Computed values

Within HSE, a neutral O vacancy (site 2 of 3) in KAl2NbO6 (C2/c) (40-atom cell, from the pure elements) (remark: doubtful: it includes the strain energy of another functional's geometry) is found to have a formation energy of 6.53 eV.